{"compound": "gaseous BiH3", "system": "name: bismuth trihydride", "method": "ωB97M-V//ωB97X-D3(BJ)", "proportion of Bi 6p character in the vertically ionised molecular orbital [%]": 62, "proportion of H 1s character in the vertically ionised molecular orbital [%]": 23, "proportion of Bi 6s character in the vertically ionised molecular orbital [%]": 14, "r.m.s. radius of the orbital that loses an electron on vertical ionisation [angstrom]": 1.7}
{"compound": "hydrogen interstitial (H_i) in the vicinity of the Si(001)–SiO₂ interface (structural model 2)", "system": "0.4 Å into the Si from interface 2, bonded to 2 Si at charge +1, bonded to 1 Si at charge -1", "method": "HISS", "remark": "one site in one model; its depth differs with its charge; the same calculation in HSE06 missed its lab check", "defect level (+1/-1) above EV of silicon [eV]": 1.12}
{"compound": "amorphous Al₂O₃ with 7.2 OH/nm²", "system": "reaction [CH3O3S]* + MoO2Cl2 → Cl* + [CH3O3S]MoO2Cl at a full inhibitor layer of methanesulfonic acid (bound by MeSO3H + OH* → CH3SO3* + H2O; 3.6 per nm²), 10 Pa gas pressure, 1.11 nm² cell", "method": "transition-state theory on rev-vdW-DF2//r2SCAN+rVV10", "remark": "not checked against measurements; from a constrained structure, not a true saddle; one patch of a glass that a learned potential made; the slab has a lower form; the true top may be higher; with estimated vibrations", "activation energy for reaction out of the adsorbed state from the Arrhenius equation at 400 °C [eV]": 0.94, "log10 of the rate constant from the adsorbed state in s⁻¹ at 400 °C": 6.2, "log10 of the reaction probability per surface collision at 400 °C": -7.0}
{"compound": "amorphous-phase InGaZnO₄", "system": "O atom (bonded to 3 Ga; 3.19 Å from the defect) at an O vacancy (charge 0; the missing O was bonded to 2 In and 1 Zn; nearest metals Zn at 1.7 Å, In at 1.8 Å, In at 2.2 Å, Zn at 2.7 Å and Zn at 3.1 Å)", "method": "r²SCAN", "remark": "not checked against measurements; a learned potential made the glass; with the core hole its sign may differ", "initial-state O 1s core-level shift (CLS) from the mean O binding energy in the defect-free film [eV]": 0.38, "defect-induced initial-state shift in the O 1s binding energy of the same atom [eV]": -0.07}
{"compound": "the gas-phase reaction NHNH → H2 + N2", "method": "RPBE//PBE0-D3(BJ)", "remark": "not checked against measurements", "reaction enthalpy ΔrH at T = 298 K [kJ/mol]": -185.6}
{"compound": "gas-phase reaction IrCp(CO)(OH2) → IrCp(CO) + H2O", "method": "a collision-limit estimate on ωB97M(2)//PBE0-D3(BJ)", "remark": "not checked against measurements; a ground state's spin is unsure", "log10 k∞ (s⁻¹), upper bound, 200 °C": 7.5, "log10 k∞ (s⁻¹), upper bound, 300 °C": 9.3, "log10 k∞ (s⁻¹), upper bound, 400 °C": 10.5}
{"compound": "H diffusion toward the bulk at the Ir(100) surface", "system": "hydrogen at 1.7 atoms per nm², moving from its lowest energy minimum at depths up to 2.15 Å to its lowest at depths of 2.15 to 4.3 Å", "method": "RPBE on rescaled rev-vdW-DF2 geometries", "remark": "the real surface reconstructs, unlike this one", "effective barrier for the overall process, ZPE not included [eV]": 0.26}
{"compound": "about 5 Å of melt-quenched TaN sandwiched between fcc Rh(111) contacts", "system": "lowest-energy sample out of 3 small ones, listed bottom-up, close-packed directions aligned, the two leads aligned", "method": "PBEsol + Landauer transport", "remark": "the same calculation in r2SCAN missed its lab check on sharp joins of pure metals; a learned potential made the glass", "AR [fΩ m²]": 2.86, "mean electron reflectivity [%]": 86.3, "Landauer–Büttiker conductance per unit area [×10¹⁵ S/m²]": 0.3014}